DFT results

Within HSE06 ΔSCF on r2SCAN geometries, a Ga atom (neighbours O at 1.86, 1.92, 2.11 and 2.25 Å; H at 1.53 Å; nearest metal Ga at 2.85 Å; 1.53 Å from the defect) at an O vacancy holding two H (charge 0; as two H on metals; the missing O was bonded to 2 In and 1 Ga; nearest metals Ga at 1.9 Å, Ga at 2.7 Å, In at 2.9 Å, Ga at 3.2 Å and In at 3.3 Å) in non-crystalline In-Ga oxide of metal composition In:Ga = 1:2 (remark: not checked against measurements; a learned potential made the glass) is found to have a core-level Ga 2p binding-energy shift (relative to its element's mean in the defect-free film) of -0.06 eV.

Within r²SCAN, an extra Cl atom in amorphous Al60Ti40 (in one cell, at the highest saddle of the easiest endless path, with nearby atoms Al 2.24, Ti 2.35, Ti 2.42 Å away) (remark: a learned potential made the glass; no mode is imaginary here, as the unstable one also moves the host) is found to have a vibrational frequency of Cl in the fixed host (lowest of three modes) of 108 cm⁻¹, a vibrational frequency of Cl in the fixed host (middle of three modes) of 234 cm⁻¹ and a vibrational frequency of Cl in the fixed host (highest of three modes) of 314 cm⁻¹.